Calculated properties

Task: estimate the r2SCAN result for cleavage through a sheet of S on Si sites in the (111) plane of Si [Fd-3m] (1.95 S per nm² or 1 per 4 primitive cells of the plane, neutral cell, cut between atomic planes 2.36 Å apart) (remark: on a k-mesh that may miss the band edges).
Answer: theoretical energy gap Eg with the separation across the cleavage plane rigidly increased by 2.2 Å 0.01 eV

Task: estimate the r2SCAN result for an ordered substitutional alloy with C occupying 1/8 of the Al sites in AlN [P63mc, #186] (wurtzite structure, neutral Al7CN8 cell of symmetry P3m1, in shear on (10-10) along [-12-10], other stresses relaxed) (remark: run without spin, though a magnetic state lies lower at the highest stress; on a coarse k-mesh that may miss the band edges).
Answer: E_LUMO − E_HOMO at the r²SCAN σ_max (0 in case of carrier doping by the impurity) 0.00 eV

Q: What does HSE06 give for the Σ15 (5-12)[11-2] symmetric tilt grain boundary in diamond-cubic Ge (remark: from thin grains and few k-points, so it can be tenths of an eV off; may depend on the cell's size)?
A: The theoretical band-gap energy is 0.93 eV, the highest occupied level relative to the bulk valence band maximum is -0.15 eV and the lowest unoccupied level with respect to the bulk conduction band bottom is 0.07 eV.